Within r2SCAN meta-GGA, self-trapped holes (a peroxide at charge +2) in amorphous In-Zn oxide (In:Zn = 1:3) (mean over sites at the top of the valence band, Fermi level at the conduction band minimum, against the perfect film) (remark: a learned potential made the glass; not checked against measurements, and a related check on crystals missed) is found to have a defect formation energy, q = +2 of 2.17 eV.
Within r2SCAN meta-GGA, nitrogen substituting for oxygen in amorphous indium gallium zinc oxide (In:Ga:Zn = 5:1:3) (fourfold-coordinated O site, originally 1.92 Å from Ga, 2.14 Å from Zn, 2.26 and 2.28 Å from two In, Fermi level at the bottom of the conduction band, ½N2 and ½O2 as references) (remark: a learned potential made the glass; not checked against measurements, and a related check on crystals missed; one site in one model) is found to have a defect formation energy, q = +1 of 5.08 eV and a defect formation energy, q = -1 of 3.88 eV.
CHNCC adsorbed on the Al/Co-terminated CoAl(110) surface was studied in rev-vdW-DF2 (remark: this method missed its lab check), where its formation energy referenced to gas-phase CH4, NH3 and H2 equals 5.06 eV.
H_O (one H on an O site) in amorphous InGaZnO4 (site-averaged, E_F at the CBM, relative to ½O2 and ½H2) was studied in HSE06 hybrid DFT (remark: a learned potential made the glass; not checked against measurements; some of its traps are shallow in r2SCAN, and may ionise in a larger cell), where its defect formation energy, q = -1 equals 4.71 eV.